DFT results

| Formula | Case | Theory | Length of the breaking Ru-C bond in the transition state [Å] | abs(ν_imag) at the TS, rigid slab [cm-1] | net adsorbate charge at the transition state from Bader analysis [e] | ZPVE correction to the forward barrier height [eV] |
|---|---|---|---|---|---|---|
| reaction Ru(hfac)(CO)2* → Ru(hfac)(CO)* + CO* on Ru(0001) | hfac: hexafluoroacetylacetonate | rev-vdW-DF2 | 2.88 | 61 | -1.31 | -0.01 |